DFT results

With B3LYP-D4/C-PCM with 12 explicit outer waters, we obtain for aqueous-phase [Pt(C5H7O2)(OH)(H2O)] (square planar, singlet, ligand bound by 2 carbonyl O; ligand, in any protonation state: acetylacetonate) an average platinum–carbonyl O bond length of 2.006 Å, an average Pt–O(hydroxide) bond length of 2.011 Å, an average platinum–water bond length of 2.070 Å, a number of hydrogen bonds accepted from the solute by outer-shell water molecules of 3 and a number of hydrogen bonds donated to the solute by outer-shell water molecules of 5.
With HSE06 ΔSCF on r2SCAN+rVV10 geometries, we obtain for a Ge atom (in Cl3Ge; bonded to 3 Cl, and to O of the surface) of reacted GeCl4 (split into Cl3Ge (on O and Zr) and Cl (on Zr)) on bare m-ZrO2(-111) surface (coverage = 0.75/nm2) (remark: not checked against measurements; a 3p hole stands in for the 3d one; other products may be lower) a ΔEB(Ge 3d5/2) relative to Ge bound to 4 Cl in GeCl4(g) of -1.28 eV.
With r²SCAN, we obtain for an In atom (bonded to 5 O and 1 H; to 5 O without the defect; 2.08 Å from the defect) at an O vacancy holding two H (charge 0; as two H on metals; the missing O was bonded to 2 Ga and 1 Zn; nearest metals Ga at 1.6 Å, Ga at 2.1 Å, Zn at 2.1 Å, Ga at 3.2 Å and In at 3.5 Å) in amorphous In-Ga-Zn oxide (In:Ga:Zn = 10:1:1) (remark: such values missed their lab check, which had only other elements; a learned potential made the glass; includes a lasting rearrangement of the glass) an indium-115 quadrupolar coupling C_Q of -226 MHz and an electric-field-gradient (EFG) asymmetry η of 0.43.
With optB88-vdW//rev-vdW-DF2, we obtain for splitting of Rh(CH2CHCH2)(CO)2* into Rh(CH2CHCH2)(CO)* and CO* on the (111) face of rhodium with preadsorbed oxygen at 7.9 × 10¹⁴ cm⁻² (simulation cell of 1.01 nm² in the surface plane) (remark: the same calculation in rev-vdW-DF2 missed its lab check on clean surfaces' barriers; the layer rearranges into a higher form than its reference, and a lower one may exist; the saddle has no imaginary mode on a rigid slab; the search may have missed a lower arrangement of the layer) an Ea from the adsorbed reactant of 0.52 eV.
With LAK ΔSCF on r2SCAN geometries, we obtain for an added O atom (bonded to 1 Ti at 1.75 Å and 2 Zr at 2.30 to 2.38 Å; 2.5 Å into the monoclinic ZrO2(010) from the electrode's outer plane) at interstitial O (2.5 Å into the monoclinic ZrO2(010) from the electrode's outer plane) in a stack of m-phase ZrO2(010) film between TiN(001) contacts with 5.5 added oxygen atoms per square nanometer (remark: atoms' shifts narrowly missed their lab check; one small model of the interface; includes a wider rearrangement of the stack; atoms move off their sites; the shift's zero is unsure by a few tenths of an eV) an O 1s XPS chemical shift relative to the average binding energy 3–5.5 Å from the metal electrode in defect-free monoclinic ZrO2(010) of -0.83 eV.
Calculations on a P–Bi defect pair (PGe–BiGe) in diamond-cubic Ge (total spin moment of 0 μB in the +2 charge state and 1 μB in the +1 charge state) with HSE (remark: one charge is never the lowest (negative U); the pair isn't bound at some charges; such energies were too low in their lab check) yield a vertical photoionization energy for electron emission from charge state +1 of 0.68 eV and a vertical optical emission energy, defect to valence band, charge +1 before capture of 0.11 eV.
With r²SCAN, we obtain for an O atom (bonded to 3 In and 1 Zn; 3.71 Å from the defect) at interstitial H (charge -1; as a hydroxyl; nearest metals Zn at 2.4 Å, In at 2.4 Å, Zn at 2.4 Å, In at 2.5 Å and Zn at 2.9 Å) in non-crystalline In–Ga–Zn oxide with [In]:[Ga]:[Zn] = 5:1:6 (remark: not checked against measurements; a learned potential made the glass; the structure isn't a minimum in HSE06; it may ionize in a larger cell; metals trap two of the electrons, and in HSE06 such forms are almost never as stable as charge +1; without the cell's charged background, about 0.2 eV higher per unit of positive charge; with the core hole its sign may differ) an initial-state O 1s binding energy relative to the average for oxygen in the defect-free film of 0.16 eV and an O 1s binding energy shift without final-state effects, relative to the same atom in the absence of the defect of 0.18 eV.
With transition-state theory with Eckart tunneling on r2SCAN-D4//ωB97X-D3(BJ), we obtain for the gas-phase protolysis Ti(CH3CH(CH3)O)4 + HCl → Ti(CH3CH(CH3)O)3Cl + CH3CH(CH3)OH (remark: the same calculation in ωB97M-V missed its lab check on rates; overstated, as the saddle lies below the reactants) a log10 k at 100 °C (high-pressure limit, k in cm³ molecule⁻¹ s⁻¹) of -9.5, a log10 k at 200 °C (high-pressure limit, k in cm³ molecule⁻¹ s⁻¹) of -9.9, a log10 k at 300 °C (high-pressure limit, k in cm³ molecule⁻¹ s⁻¹) of -10.4 and a log10 k at 400 °C (high-pressure limit, k in cm³ molecule⁻¹ s⁻¹) of -10.9.
Calculations on a Re atom occupying a Zn lattice site (ReZn) in wurtzite ZnO (No. 186) (charge +2, spin 3/2, about Cs symmetry, nucleus: Zn with 4 O at 1.90 to 2.15 Å, 3.02 Å from the atom with the most spin) with DD-PBE0 on HSE06 geometries yield a quadrupole coupling constant of ⁶⁷Zn of 36.9 MHz and a net spin within the atom's Voronoi cell of 0.009 electrons.
Calculations on one Au interstitial in organosilicate glass (SiCOH) with one CH3 per Si (defect charge 0, ensemble average over cells) with r2SCAN+rVV10 on r2SCAN geometries (remark: not checked against measurements; the glass is a bond-switching model; a saddle is unconfirmed; a lower path may be missing) yield an activation barrier for moving 10 Å from the ground-state site of 1.19 eV.
With HSE, we obtain for a Zr–F defect pair (ZrY–FO) in bixbyite Y2O3 (most favourable atomic arrangement for each defect charge) (remark: not checked against measurements) a (0/+) defect level above the top of the valence band of 4.74 eV, a pressure derivative of the (+1/0) level position above the valence-band maximum of 19 meV/GPa and a d[EC − ε(+1/0)]/dP of 10 meV/GPa.
With RPBE at r2SCAN's lattice, we obtain for N on As's site next to S on As's site in zinc-blende GaAs (F-43m) (charge +1, Cs symmetry, local vibrational mode: the highest of 3) (remark: the cell may be too small) a vibrational wavenumber in the harmonic approximation using a cell with 64 sites and a single k point of 459 cm^-1.
Calculations on Y/V co-doped tetragonal HfO2 (P42/nmc) with 9.38% Y and 9.38% V on the cation sites (zero pressure, one Hf26Y3V3O64 SQS) with GGA-PBEsol (remark: the same calculation in r2SCAN+rVV10 missed its lab check; the tetragonal cell is distorted, and is tetragonal only on average; the cell is held, and may deform if free) yield a one third of the trace of the static dielectric tensor at fixed strain of 38.7, a smallest principal component of the clamped static dielectric tensor of 24.9, a second-largest principal static permittivity at constant strain of 42.1 and a largest eigenvalue of the static dielectric tensor at fixed strain of 49.2.
Calculations on SiH3F on the Si-terminated ZrSi2(021) surface (axes c < a < b) with rev-vdW-DF2 (remark: this method missed its lab check on binding energies) yield an adsorption Gibbs free energy ΔG_ads(T, p) at T = 200 °C and p = 10 Pa, harmonic approximation of 0.65 eV, an adsorption Gibbs free energy ΔG_ads(T, p) at T = 300 °C and p = 10 Pa, harmonic approximation of 0.87 eV and an adsorption Gibbs free energy ΔG_ads(T, p) at T = 400 °C and p = 10 Pa, harmonic approximation of 1.10 eV.
Calculations on As on C's site next to interstitial C in C (Fd-3m) (charge +2, C1 but nearly Cs symmetry) with HSE06 at r2SCAN's lattice yield a shortest C–C bond length at the defect of 1.301 Å.
Calculations on the reaction OH* + H2S → SH* + H2O (surface group's replacement) on hydroxylated bixbyite In2O3(111), OH_br density = 3.4 nm⁻² (br = bridging) (1.78 nm² slab cell) with r2SCAN+rVV10 (remark: not checked against measurements) yield an energy of adsorption before reaction, with negative values for bound states of -0.61 eV.